First-principles data

At the hybrid DFT (HSE06) level, Li2Ag2TiS4 [I-42m] shows a volume of 21.4 Å³ per atom.

According to DFT (r2SCAN), europium cadmium arsenide (EuCd2As2) [P-3m1] has a formation energy of -0.78 eV per atom.

At the r²SCAN+rVV10 level, ordered Cs0.75Rb0.25Br [Im-3m] shows a magnetic moment of 0.00 μB per atom.

At the DFT (r2SCAN) level, potassium nickel antimonide (K2NiSb2) [Cmcm] shows a computed band gap of 0.21 eV.

At the HSE06 with spin-orbit coupling level, OsSbAs [P21/c] shows a band gap with spin-orbit coupling in HSE06 of 0.97 eV, a spin splitting at the valence edge in HSE06 of 0.000 meV, a Rashba coefficient of the valence edge in HSE06 of 0.00 eV Å, a spin splitting at the conduction edge in HSE06 of 0.000 meV, a Rashba coefficient of the conduction edge in HSE06 of 0.00 eV Å and a valley splitting of the valence edge in HSE06 of 0.000 meV.

At the a test of r²SCAN+U's magnetic order (no splitting calculated) level, calcium chromium fluoride (CaCrF4) [I4/mcm] shows a mean altermagnetic splitting in HSE06 of 0.000 eV.

At the DFT (r2SCAN) level, intermetallic LaAuAl [P-6m2] shows a volume of 24.1 Å³ per atom.

According to DFT (r2SCAN), LaNi2Sn2 [I4/mmm] (no spin) has a computed band gap of 0.00 eV.